Calculated properties

1. Co15IrPt56 [P-31m], (0001) surface: r2SCAN energy of adsorption of H2O (r²SCAN meta-GGA) -0.69 eV, energy of adsorption of NH3 (r²SCAN meta-GGA) -1.51 eV, r²SCAN relative adsorption energy ΔΔE_ads(H2O − NH3) 0.83 eV